Crystal & Symmetry & System & Method & Remark & Result \\
\hline
α-GeTe & No. 160 & neutral germanium vacancy defect, biaxially strained by +1% in the (0001) plane, supercell of 32 atoms, tellurium-rich & MACE-MPA-0 (machine-learned potential) & doubtful: it relaxed to a cell whose proportions differ from the given one's by over 8% & formation energy 0.0 eV \\
triclinic ordered W0.5Mo0.5Se2 & No. 2 & substitutional antimony impurity at the molybdenum site, 1/4 substitution & r2SCAN+rVV10 & doubtful & net spin moment of the cell 1 μB \\
GdCo3B2 & P6/mmm & - & r2SCAN meta-GGA & - & density of states within about 0.4 eV of the Fermi level 0.436 states/eV per atom; spin polarisation near the Fermi level -13.35 %; largest spin moment on one atom 6.979 μB \\
tetragonal Ti2N & No. 141 & (001) facet, 6.5 Å thick film & DFT-LDA & - & surface energy 2.3 J/m2 \\
CdHgZn2S4 & P3m1 & (11-20) surface, 7.9 Å film & DFT (PBE) & - & ionization potential 6.0 eV \\
monoclinic ordered NbWS2.5Te0.5Se & No. 6 & - & PBE+D3(BJ) & - & volume 20 Å³/atom \\
GaAl2N2As & P21 & (100) surface, 5.2 Å film & PBE+D3(BJ) & doubtful: it includes the strain energy of another functional's geometry & surface energy 1.1 J/m2 \\
cubic SrF2 & No. 225 & (110) facet, 12.2 Å thick film & HSE06@PBE & - & electron affinity 0.8 eV \\
monoclinic Ir2SbAsS2 & No. 4 & (001) facet, 17.7 Å thick film & DFT (PBE) & doubtful: it includes the strain energy of another functional's geometry & surface energy 1.1 J/m2 \\
cubic Cs2GeCl6 & No. 225 & (111) facet, 5.9 Å thick film & PW91 & - & calculated band gap 2.5 eV \\
rhombohedral Li2NbBiO6 & No. 148 & - & DFT (PBEsol) & - & elastic constant C13 93.40 GPa; elastic constant C33 207.0 GPa; elastic constant C44 90.18 GPa; Poisson's ratio (Hill average) 0.248; longitudinal speed of sound in a polycrystal 6.150 km/s; transverse speed of sound in a polycrystal 3.559 km/s \\
trigonal InGaBAs3 & No. 156 & - & r2SCAN meta-GGA & - & density of states within about 0.2 eV of the Fermi level 0.036 states/eV per atom \\
orthorhombic MnP & No. 62 & (100) facet, 10.3 Å thick film & DFT (PBEsol) & - & surface energy 2.9 J/m2 \\
monoclinic Ta2NbTe6 & No. 12 & (010) facet, 5.4 Å thick film & DFT (PBEsol) & - & surface energy 0.7 J/m2 \\
tetragonal Hf3N4 & No. 141 & substitutional indium impurity at the hafnium site (4-fold site), 1/12 substitution & PET-OMat-S (machine-learned potential) & - & substitution energy 5.1 eV \\
Janus SnSSe & No. 156 & ultrathin sheet, layer number N = 1 & PBEsol+D3(BJ) & doubtful & electron affinity 5.0 eV \\